GaAs (F-43m) with Te on 6.25% of the As sites (1.4×10²¹ cm⁻³), periodic array of neutral dopants, at the undoped r2SCAN lattice, no spin-orbit coupling / HSE06 on r2SCAN geometries (remark: not checked against measurements) / ΔE_VBM (doped minus undoped, host cores aligned) -0.080 eV / spectral weight retained by the valence band edge 99 % / Te contribution to the valence band maximum 6.0 % / CBM energy of the doped crystal relative to the pristine CBM, after alignment at the host cores -0.025 eV / CBM spectral weight 94 % / tellurium character of the conduction band edge 1.6 %